Within DFT-HSE06, the (Nb_Zr–Ge_Zr) defect complex in monoclinic zirconia (space group P2_1/c) (charge 0, spin 1/2, about C1 symmetry, nucleus: O with 3 Zr at 2.10 to 2.22 Å, 2.42 Å from the atom with the most spin) (remark: this charge is never the stable one) is found to have an isotropic hyperfine parameter a for ¹⁷O of -39.7 MHz, an anisotropic part b of the ¹⁷O hyperfine interaction (A∥ = a_iso + 2b) of -8.97 MHz, a ¹⁷O quadrupole coupling constant of -0.89 MHz, a quadrupole asymmetry parameter of 0.58, an atomic spin population (Voronoi partitioning) of 0.066 electrons and a l = 0 projected spin population in the atom's PAW sphere of 0.005 electrons.

Within PBEsol on HSE06 geometries, the (N_O–N_O) defect complex in zircon-type ZrSiO4 (charge -1, spin 1/2, about C1 symmetry, nucleus: O with 1 Si at 1.63 Å and 2 Zr at 2.13 to 2.26 Å, 2.81 Å from the atom with the most spin) (remark: this charge is never the stable one) is found to have an isotropic hyperfine parameter a for ¹⁷O of -2.74 MHz, an anisotropic part b of the ¹⁷O hyperfine interaction (A∥ = a_iso + 2b) of -3.13 MHz and an atomic spin population (Voronoi partitioning) of 0.018 electrons.

The (Zn_Sn–Sb_Sn) defect complex in rutile tin dioxide (charge +1, spin 1, about C1 symmetry, nucleus: O with 2 Sn at 2.14 to 2.16 Å and 1 Zn at 2.29 Å, with the most spin) was studied in DD-PBE0 on HSE06 geometries, where its isotropic hyperfine parameter a for ¹⁷O equals -25.0 MHz, its anisotropic part b of the ¹⁷O hyperfine interaction (A∥ = a_iso + 2b) equals -67.1 MHz, its ¹⁷O quadrupole coupling constant equals -14.2 MHz and its atomic spin population (Voronoi partitioning) equals 0.926 electrons.

The (H_i–Ti_Hf) defect complex in ferroelectric orthorhombic hafnium oxide (charge +2, spin 1/2, about C1 symmetry, nucleus: O with 1 Ti at 1.89 Å and 2 Hf at 2.23 to 2.55 Å, 2.23 Å from the atom with the most spin) was studied in PBEsol on HSE06 geometries (remark: the electron may be partly the host's own), where its isotropic hyperfine parameter a for ¹⁷O equals -30.3 MHz, its anisotropic part b of the ¹⁷O hyperfine interaction (A∥ = a_iso + 2b) equals -61.9 MHz, its ¹⁷O quadrupole coupling constant equals -5.52 MHz and its atomic spin population (Voronoi partitioning) equals 0.406 electrons.

Se on O's site in bixbyite In2O3 (space group Ia-3) (charge +1, spin 1/2, about C1 symmetry, nucleus: O with 4 In at 2.17 to 2.26 Å, 3.31 Å from the atom with the most spin) was studied in r2SCAN on HSE06 geometries (remark: this charge is never the stable one; in a test radical the isotropic part was over 25% off the all-electron value), where its isotropic hyperfine parameter a for ¹⁷O equals -16.7 MHz and its anisotropic part b of the ¹⁷O hyperfine interaction (A∥ = a_iso + 2b) equals -6.44 MHz.

Within PBEsol on HSE06 geometries, the (v_Al–C_Al) defect complex in corundum (alumina) (charge 0, spin 1, about C1 symmetry, nucleus: O with 4 Al at 1.86 to 2.04 Å, 9.98 Å from the atom with the most spin) (remark: the ground state is unsure) is found to have an isotropic hyperfine parameter a for ¹⁷O of -8.07 MHz, an anisotropic part b of the ¹⁷O hyperfine interaction (A∥ = a_iso + 2b) of -10.4 MHz, a ¹⁷O quadrupole coupling constant of 2.89 MHz and an atomic spin population (Voronoi partitioning) of 0.126 electrons.

Within DD-PBE0 on HSE06 geometries, the (F_O–B_Si) defect complex in hafnon (hafnium silicate) (charge -1, spin 1/2, about Cs symmetry, nucleus: O with 1 B at 1.46 Å and 2 Hf at 2.09 to 2.21 Å, 1.46 Å from the atom with the most spin, mean of 2 alike) (remark: this charge is never the stable one) is found to have an isotropic hyperfine parameter a for ¹⁷O of -28.8 MHz, an anisotropic part b of the ¹⁷O hyperfine interaction (A∥ = a_iso + 2b) of -5.52 MHz, a ¹⁷O quadrupole coupling constant of -3.94 MHz and an atomic spin population (Voronoi partitioning) of 0.042 electrons.

Within PBEsol on HSE06 geometries, a Pt_Zn center in zinc oxide (charge -1, spin 1/2, about Cs symmetry, nucleus: O with 4 Zn at 1.96 to 1.99 Å, 3.09 Å from the atom with the most spin) is found to have an isotropic hyperfine parameter a for ¹⁷O of -46.7 MHz, an anisotropic part b of the ¹⁷O hyperfine interaction (A∥ = a_iso + 2b) of -7.00 MHz, a ¹⁷O quadrupole coupling constant of 0.57 MHz and an atomic spin population (Voronoi partitioning) of 0.052 electrons.